At the r2SCAN+rVV10 level, a single Mo adatom at an A step (with a square microfacet) of Ag(111) (remark: the adatom is metastable, as it's lower once it enters or rearranges the surface) shows a distance to the nearest Ag atom at the step's foot of 2.84 Å, a Bader charge at the step's foot of 0.45 e and a magnitude of the Hirshfeld spin moment at the step's foot of 4.23 μB.